r²SCAN-D4//ωB97X-D3(BJ) predicts that the gas-phase DI channel e⁻ + YCl$_{2}$(SH) → 2e⁻ + YCl(SH)⁺ + Cl (remark: not checked against measurements) has an E$_{th}$ (thermochemical, 0 K) of 11.67 eV.